* Mg3Y3PtSi2 (P-62m): PET-OMat-S (machine-learned potential) (remark: without LO-TO splitting) highest Γ-point phonon frequency 308 cm^-1
* CaYCu2Ge2 (P-3m1): HSE06 (remark: without LO-TO splitting) highest Γ-point phonon frequency 214 cm^-1
* beta-ZrSi (Cmcm), ε_biax = +1% in the (010) plane: PBEsol (remark: without LO-TO splitting) highest Γ-point phonon frequency 390 cm^-1
* Hf2W3Pt (R-3m): HSE06 (remark: without LO-TO splitting) highest Γ-point phonon frequency 253 cm^-1